First-principles data

DFT-PBEsol run on single zinc adatom on the silicon (100)-(2×1) surface with one hydrogen atom bonded to every dimer atom (remark: the same calculation in r2SCAN+rVV10 missed its lab check on barriers) finished: adatom migration barrier for hopping in the most favorable direction = 0.299 eV, hopping diffusion barrier along the second easiest direction = 0.314 eV
RPBE run on one Mn adatom on strained Cu(111) (εxx = εyy = +1.5%) (remark: not checked against measurements) finished: adatom migration barrier for hopping in the most favorable direction = 0.029 eV
RPBE run on a single Ti adatom on Al(111) under 3% of biaxial tension (remark: not checked against measurements) finished: adatom migration barrier for hopping in the most favorable direction = 0.218 eV, surface exchange barrier = 0.214 eV
DFT-PBEsol run on a single Ge adatom on Rh(100) (remark: the same calculation in r2SCAN+rVV10 missed its lab check on barriers) finished: adatom migration barrier for hopping in the most favorable direction = 1.000 eV, surface exchange barrier = 1.402 eV
rev-vdW-DF2 run on Co/InP(110) (single adatom, bare surface) (remark: the same calculation in r2SCAN+rVV10 missed its lab check on barriers; a lower site was missed; the adatom is metastable, as it's lower once it enters or rearranges the surface; it may sink or react before it hops; it lies within the top layers, so is no ordinary adatom) finished: adatom migration barrier for hopping in the most favorable direction = 0.226 eV
r2SCAN+rVV10 run on one Au adatom on strained Ag(111) (εxx = εyy = +3%) (remark: not checked against measurements) finished: adatom migration barrier for hopping in the most favorable direction = 0.087 eV
RPBE run on single adatom of Co on Ru(0001) with one quarter of its top-layer sites taken by Zr (remark: not checked against measurements; the added element's arrangement is assumed) finished: adatom migration barrier for hopping in the most favorable direction = 0.960 eV
DFT-PBEsol run on a single Pt adatom on Pt(111) with a quarter monolayer of Cl (remark: not checked against measurements; the adatom is metastable, as it's lower once it enters or rearranges the surface; it may sink or react before it hops; the clean slab's structure differs between functionals; the added element's arrangement is assumed) finished: adatom migration barrier for hopping in the most favorable direction = 0.724 eV
RPBE run on single Mg atom adsorbed on Zr(0001) (remark: the same calculation in r2SCAN+rVV10 missed its lab check on barriers; the program warned about an electronic state; the slab's magnetism may be an artefact) finished: adatom migration barrier for hopping in the most favorable direction = 0.075 eV
r2SCAN+rVV10 run on one W adatom on W(110) with substitutional Au at x = 0.25 in the first atomic layer (remark: not checked against measurements; the added element's arrangement is assumed) finished: adatom migration barrier for hopping in the most favorable direction = 1.743 eV
r2SCAN+rVV10 run on single Nb adatom supported on a WSe2 monolayer sheet (remark: this method missed its lab check on barriers; the adatom is metastable, as it's lower once it enters or rearranges the surface; the program warned about an electronic state) finished: adatom migration barrier for hopping in the most favorable direction = 0.403 eV
DFT-PBEsol run on single Ga atom adsorbed on monolayer 1T-PtS2 (remark: the same calculation in r2SCAN+rVV10 missed its lab check on barriers) finished: adatom migration barrier for hopping in the most favorable direction = 0.184 eV